Simulation summary

delafossite AgAlO2 [R-3m] by DSH → onset of strong absorption (10 per μm) 5.009 eV, reflectance at 589 nm 13.21 %, refractive index at 589 nm 2.142, extinction coefficient at 589 nm 0.000, refractive index at 193 nm 2.386, extinction coefficient at 193 nm 2.092
alpha-NbPd3, -1.2% equibiaxial strain in (001) by r2SCAN → density of states within about 0.2 eV of the Fermi level 0.448 states/eV per atom, mean Fermi velocity 4.802 10⁵ m/s, energy relative to the unstrained cell 4.415 meV/atom, mean in-plane stress, positive in tension -3.889 GPa